Simulation summary

With r²SCAN, we obtain for CdZnTe2(11-20) surface (space group P3m1) (thickness t = 4.4 Å) a surface energy γ of 0.21 J/m². Calculations on the (010) surface of Sc2GaN3 (space group Immm) (4.5 Å film) with PBE (remark: doubtful: it includes the strain energy of another functional's geometry) yield a surface energy γ of 0.82 J/m².